Calculated properties

- wurtzite zinc monoxide [P6_3mc], Sc dopant on a Zn site, charge state +1: r²SCAN + T-matrix (remark: not checked against measurements; the defect's scattering is probably a little low; a charged defect's resonance can depend on the cell's size) lowest frequency of resonant phonon scattering, identified from phase shifts, sharp or broad 2.7 THz